With r²SCAN, we obtain for rutile nickelous fluoride (remark: without LO-TO splitting) a highest optical phonon frequency at Γ of 533 1/cm.